{"compound": "Ba1 Po1", "space_group": "No. 225", "method": "HSE06 hybrid DFT", "computed energy band gap [eV]": 2.1}
{"compound": "α-Hg2MoO4", "space_group": "C2/c", "method": "HSE06 hybrid DFT", "computed energy band gap [eV]": 2.5}
{"compound": "Ca1 Mg1", "space_group": "No. 221", "method": "r2SCAN meta-GGA", "computed energy band gap [eV]": 0.0}
{"compound": "CaLu2O4", "space_group": "Fd-3m", "method": "HSE06 hybrid DFT", "computed energy band gap [eV]": 5.4}
{"compound": "Cu1 Te2 Tm1", "space_group": "No. 156", "method": "r2SCAN+rVV10", "remark": "4f levels left out", "computed energy band gap [eV]": 0.8}
{"compound": "Cd2(SO3)(SO4)", "space_group": "Pm", "method": "G0W0 with spin-orbit coupling", "computed energy band gap [eV]": 5.7}
{"compound": "B1 Bi1 O3", "space_group": "No. 62", "method": "HSE06 hybrid DFT", "computed energy band gap [eV]": 4.9}
{"compound": "zinc-blende CdTe", "space_group": "F-43m", "method": "r2SCAN+rVV10", "computed energy band gap [eV]": 1.2, "measured": "band gap 1.49 eV (300 K)"}